Simulation summary

Task: estimate the HSE06 result for AgCuHgSiSe₄ (I-4).
Answer: calculated band gap Eg 0.94 eV

Q: What does PBEsol give for Hf3TiN4 (P4/mmm)?
A: The volume per atom is 11.0 Å^3/atom.